DFT results

We ran RPBE + a Boltzmann size-effect model on D022 Al3V in I4/mmm (averaged over orientations, single crystal with fully diffuse surfaces, D022 structure) (remark: not checked against measurements; its bulk resistivity comes from a calculation that missed its lab check) and found that its resistivity at 295 K for a film thickness of 5 nm is 119 μΩ-cm, its resistivity at 295 K for a film thickness of 10 nm is 83.0 μΩ-cm, its resistivity at 295 K for a film thickness of 20 nm is 62.0 μΩ-cm and its resistivity at 295 K for a film thickness of 50 nm is 47.5 μΩ-cm.

We ran r²SCAN + a Boltzmann size-effect model on Al₄Ca in No. 139 ((111) top surface, current in that plane and perpendicular to [1-10], single crystal with fully diffuse surfaces) (remark: not checked against measurements; its bulk resistivity comes from a calculation that missed its lab check) and found that its resistivity at 295 K for a film thickness of 5 nm is 90.4 μΩ-cm, its resistivity at 295 K for a film thickness of 10 nm is 68.7 μΩ-cm and its resistivity at 295 K for a film thickness of 20 nm is 57.1 μΩ-cm.